Hf3S2Se3Te (space group Cm, #8), atomically thin sheet, 2-layer; rVV10 (remark: doubtful); E_vac − E_CBM: 5.00 eV
ZrTeS4, Sb(S) defect (next to 2 Te and 1 Zr) in a sheet, 1 out of 48; HSE12s (remark: doubtful: the cells may differ in a second way, such as a distortion that only some of them made, so their differences needn't come from the stated change); E_vac − E_CBM: 5.96 eV
(10-10)-oriented PbSnS2 surface (space group P-3m1, #164), film thickness 11.9 Å; r2SCAN; E_vac − E_CBM: 3.86 eV
(100)-oriented SrMgSn surface (space group Pnma, #62), film thickness 8.1 Å; HSE06; E_vac − E_CBM: 4.06 eV
(10-10)-oriented RbNiBr3 surface (space group P63/mmc, #194), film thickness 6.3 Å; WC (remark: not the ground state); E_vac − E_CBM: 3.86 eV
InGaSe2 (space group Imm2, #44), atomically thin sheet, 2-layer; r²SCAN-L; E_vac − E_CBM: 4.17 eV
(010)-oriented K2Ag2GeSe4 surface (space group Fddd, #70), film thickness 13.7 Å; r2SCAN; E_vac − E_CBM: 3.61 eV
(001)-oriented InTaO4 surface (space group C2/m, #12), film thickness 6.6 Å; r2SCAN; E_vac − E_CBM: 5.72 eV
(0001)-oriented hexagonal CrSi2 surface, film thickness 12.6 Å; HSE06; E_vac − E_CBM: 3.80 eV
WMo3Se4Te4 (space group Cm, #8), atomically thin sheet, 2-layer; HSE06+D3 (remark: doubtful); E_vac − E_CBM: 4.62 eV
Ca2MgS3 (space group P-3m1), (11-20) surface, 9.7 Å film; PBEsol; E_vac − E_CBM: 2.45 eV
CdCl2, neutral Cl vacancy in a sheet, 36-atom cell; PBEsol (remark: doubtful); E_vac − E_CBM: 4.87 eV
(100)-oriented CdHg2Zn2Te5 surface (space group C2, #5), film thickness 5.0 Å; r2SCAN; E_vac − E_CBM: 3.20 eV
MgRuO4, slab cut parallel to the (001) plane, roughly 10 angstroms thick, using the ordered phase's crystallographic axes; HSE06 (remark: doubtful); E_vac − E_CBM: 6.24 eV
(100)-oriented CuAsSe2 surface (space group Pna21, #33), film thickness 7.6 Å; LDA; E_vac − E_CBM: 4.67 eV
CsYMnBr6 (space group P312), (11-20) surface, 10.5 Å film; LDA; E_vac − E_CBM: 3.87 eV
(010)-oriented La2SnO5 surface (space group Pbam, #55), film thickness 9.7 Å; PBEsol+D3; E_vac − E_CBM: 1.96 eV
Mg2SeI2 (space group P-3m1), sheet, 2 layers; PBEsol+D3(BJ); E_vac − E_CBM: 3.69 eV
AgS2 (space group Fmmm, #69), atomically thin sheet, 2-layer; r²SCAN+D3(BJ); E_vac − E_CBM: 5.38 eV
(101)-oriented alpha-ThCl4 surface, film thickness 11.5 Å; OFR2; E_vac − E_CBM: 4.15 eV
(0001)-oriented MgNiO3 surface (space group R-3, #148), film thickness 13.5 Å; r²SCAN+rVV10; E_vac − E_CBM: 6.50 eV
(11-20)-oriented Rb4SSe surface (space group R-3m, #166), film thickness 8.3 Å; PBEsol+D3(BJ); E_vac − E_CBM: 1.87 eV
(100)-oriented Ag3PTe4 surface (space group Pmn21, #31), film thickness 17.3 Å; SOGGA; E_vac − E_CBM: 3.92 eV
(001)-oriented Cs3AuGe4 surface (space group Pmmn, #59), film thickness 12.2 Å; r2SCAN; E_vac − E_CBM: 2.26 eV